First-principles data

* C₈H₁₆CoO₁₂ (P1̄, #2): r2SCAN+U+rVV10 average Bader volume per Co atom 9.4 Å^3, average Bader volume per H atom 2.4 Å^3, average Bader volume per C atom 7.6 Å^3, average Bader volume per O atom 17.0 Å^3